NbFeNi2 (I4/mmm), (100) surface, 3.6 Å film | HSE | average DOS within approximately ±0.2 eV of the Fermi level 0.333 states/eV per atom | spin polarization near the Fermi level -33.01 % | largest atomic spin magnetic moment 3.069 μB
PdLa3(100) surface (No. 62), 3.6 Å film | rev-vdW-DF2 | average DOS within approximately ±0.2 eV of the Fermi level 2.300 states/eV per atom
AlMo2Ti3 (No. 123) | SCAN+rVV10 | average DOS within approximately ±0.2 eV of the Fermi level 0.945 states/eV per atom
AlCuNi(001) surface (No. 63), 5.7 Å film | HSE (remark: doubtful) | average DOS within approximately ±0.2 eV of the Fermi level 0.283 states/eV per atom
Y3AgZn2 (P4/mmm), (110) surface, 5.0 Å film | HSE | average DOS within approximately ±0.2 eV of the Fermi level 1.042 states/eV per atom
NiIr(001) surface (No. 141), 7.5 Å film | r²SCAN | average DOS within approximately ±0.2 eV of the Fermi level 1.606 states/eV per atom
InMgCa(001) surface (No. 129), 16.4 Å film | GGA-PBEsol (remark: doubtful) | average DOS within approximately ±0.2 eV of the Fermi level 0.571 states/eV per atom
LuIrSn (P-62m), (10-10) surface, 19.3 Å film | optB88-vdW (remark: doubtful) | average DOS within approximately ±0.2 eV of the Fermi level 0.639 states/eV per atom
In3MgSr(100) surface (No. 119), 7.0 Å film | SCAN+rVV10 (remark: doubtful) | average DOS within approximately ±0.2 eV of the Fermi level 0.701 states/eV per atom
Pd3Sc2Y (No. 123) | r²SCAN | average DOS within approximately ±0.2 eV of the Fermi level 0.592 states/eV per atom
InCuAuY, (110) surface slab, about 10 Å thick, with Ag for the outermost Au | MGGAC | average DOS within approximately ±0.2 eV of the Fermi level 0.562 states/eV per atom
CaPd2In7 (I4/mmm), (100) surface, 6.9 Å film | HSE | average DOS within approximately ±0.2 eV of the Fermi level 0.508 states/eV per atom
AlGa2Pd2, (10-10) surface slab, about 11 Å thick (on the ordered crystal's own axes), with Tl for the outermost Ga | GGA-PBEsol | average DOS within approximately ±0.2 eV of the Fermi level 0.406 states/eV per atom
Ga2Rh3V (No. 123) | HSE12s | average DOS within approximately ±0.2 eV of the Fermi level 0.329 states/eV per atom
Zn4Sc3Si2(10-10) surface (No. 189), 11.1 Å film | DFT-LDA | average DOS within approximately ±0.2 eV of the Fermi level 0.420 states/eV per atom
PtTa4(100) surface (No. 87), 3.5 Å film | r²SCAN+D3(BJ)+SOC | average DOS within approximately ±0.2 eV of the Fermi level 0.844 states/eV per atom